Calculated properties

RPBE//rev-vdW-DF2 predicts that MoSi2(s) formation via MoO2Cl2(g) + 10 SiH3Cl(g) → MoSi2(s) + 6 SiCl2(g) + 2 SiO(g) + 15 H2(g) (remark: this method missed its lab check, putting depositions too far uphill) has an electronic reaction energy ΔE_r of 8.39 eV, a reaction free energy at 200 °C with each gas at 1 bar of 0.62 eV, a reaction free energy at 300 °C with each gas at 1 bar of -0.82 eV and a reaction free energy at 400 °C with each gas at 1 bar of -2.28 eV.
optB88-vdW//rev-vdW-DF2 predicts that the reaction Rh(CH2CHCH2)3(g) + 18 N2O(g) → Rh(s) + 9 CO2(g) + 15/2 H2(g) + 18 N2(g) (remark: this method missed its lab check, putting depositions too far uphill) has an electronic reaction energy ΔE_r of -42.97 eV, a reaction free energy at 200 °C with each gas at 1 bar of -55.17 eV, a reaction free energy at 300 °C with each gas at 1 bar of -57.27 eV and a reaction free energy at 400 °C with each gas at 1 bar of -59.43 eV.
RPBE//rev-vdW-DF2 predicts that the reaction 2 TiSi(s) + SiH2I2(g) → 3/2 TiSi2(s) + 1/2 TiI4(g) + H2(g) (remark: this method missed its lab check, putting depositions too far uphill) has an electronic reaction energy ΔE_r of -0.33 eV, a reaction free energy at 200 °C with each gas at 1 bar of -0.58 eV, a reaction free energy at 300 °C with each gas at 1 bar of -0.62 eV and a reaction free energy at 400 °C with each gas at 1 bar of -0.67 eV.
r2SCAN+rVV10//rev-vdW-DF2 gives the reaction Co(CH2CHCH2)(CO)3(g) + SiH3CH3(g) → CoSi(s) + C2H4(g) + C2H2(g) + 3 CO(g) + 5/2 H2(g) (remark: this method missed its lab check, putting depositions too far uphill) an electronic reaction energy ΔE_r of 4.85 eV, a reaction free energy at 200 °C with each gas at 1 bar of 0.87 eV, a reaction free energy at 300 °C with each gas at 1 bar of 0.15 eV and a reaction free energy at 400 °C with each gas at 1 bar of -0.58 eV.
RPBE//rev-vdW-DF2 predicts that the reaction 9 AlH3(N(CH3)3)(g) + 2 Co(CO)3(NO)(g) → Co2Al9(s) + 9 N(CH3)3(g) + 6 CO(g) + 23/2 H2(g) + N2(g) + 2 H2O(g) (remark: this method missed its lab check, putting depositions too far uphill) has an electronic reaction energy ΔE_r of -4.80 eV, a reaction free energy at 200 °C with each gas at 1 bar of -16.24 eV, a reaction free energy at 300 °C with each gas at 1 bar of -18.50 eV and a reaction free energy at 400 °C with each gas at 1 bar of -20.76 eV.
optB88-vdW//rev-vdW-DF2 predicts that the reaction MoO2I2(g) + 2 SiH4(g) → Mo(s) + 2 SiO(g) + 4 H2(g) + 2 I(g) (remark: this method missed its lab check, putting depositions too far uphill) has an electronic reaction energy ΔE_r of 5.52 eV, a reaction free energy at 200 °C with each gas at 1 bar of 2.57 eV, a reaction free energy at 300 °C with each gas at 1 bar of 1.99 eV and a reaction free energy at 400 °C with each gas at 1 bar of 1.40 eV.
RPBE//rev-vdW-DF2 gives the reaction Ru(dmpd)2(g) + 3 CH3CH2OH(g) → Ru(s) + 3 CH3CHO(g) + 7 C2H4(g) (dmpd: 2,4-dimethylpentadienyl) (remark: this method missed its lab check, putting depositions too far uphill) an electronic reaction energy ΔE_r of 3.07 eV, a reaction free energy at 200 °C with each gas at 1 bar of -2.57 eV, a reaction free energy at 300 °C with each gas at 1 bar of -3.60 eV and a reaction free energy at 400 °C with each gas at 1 bar of -4.61 eV.
r2SCAN+rVV10//rev-vdW-DF2 gives the reaction TiI4(g) + 10/3 SiH3CH3(g) → TiSi2(s) + 4/3 SiI3CH3(g) + 4 H2(g) + 2 CH4(g) (remark: this method missed its lab check, putting depositions too far uphill) an electronic reaction energy ΔE_r of -0.84 eV, a reaction free energy at 200 °C with each gas at 1 bar of -2.13 eV, a reaction free energy at 300 °C with each gas at 1 bar of -2.39 eV and a reaction free energy at 400 °C with each gas at 1 bar of -2.65 eV.